Simulation summary

With r2SCAN+rVV10, we obtain for hexagonal close-packed zirconium(10-11) a surface energy of 1.93 J/m2. Experiment gives Zr (α (hcp), P63/mmc) a mean surface energy of 1.9 J/m².
Calculations on a neutral Zn vacancy in AgZnInSe3 (space group Cm) (Zn-rich) with r2SCAN yield a formation energy of 2.12 eV.
Calculations on CsCl-type HoCd with derived from r2SCAN, and from the RPA on the lowest face (on RPBE's orbitals, with r2SCAN's relaxation) yield a ratio of shear modulus times atomic spacing to surface energy by the RPA of 7.45.
With r2SCAN, we obtain for Pd4Au3In(114) (space group I4/mmm) an adsorption energy of whole O2 in r2SCAN of -0.48 eV.
Calculations on the Mg_i defect in wurtzite indium(III) phosphide (space group P6_3mc) with r2SCAN+rVV10, against HSE06's band edges yield a defect's deepest level, from the nearer band edge of 0.08 eV.
Calculations on Ti8O13 (space group P-1) with r2SCAN yield a largest atomic moment of 0.53 μB, a magnetisation of 0.00 T and a lead of parallel spins over the best other order of -2 meV per magnetic atom.
With HSEsol, we obtain for Cu2MgGeTe4 (space group I-42m) a volume of 27.7 Å³/atom.
With r2SCAN, we obtain for TcAl2 (space group Fddd) a density of 5.86 g/cm³, a cohesive energy of 4.96 eV/atom and a states at Fermi level of 0.549 per eV per atom.
Calculations on Mg4Ag2Ga5(10-2) (space group P2/m) with r2SCAN yield a work function of 4.26 eV.
With r2SCAN, we obtain for TiAuAl2 (space group P4/mmm) (face: (1 0 2)) a surface energy of the lowest termination of (102) of 1.15 J/m² and a work function of the lowest termination of (102) of 4.56 eV.
Calculations on rock-salt scandium monoselenide with the RPA on two polymorphs (on r2SCAN's orbitals) yield an energy above the other structure by the RPA of 29 meV per atom.
Calculations on the N_i defect in ordered In0.75Al0.25P (space group P-43m) with the study of a defect (r2SCAN, against HSE06's band edges) yield a defect's formation energy in mid-gap, under the growth that favours it of 3.51 eV and an interstitial's formation energy in mid-gap, from its element of 1.74 eV.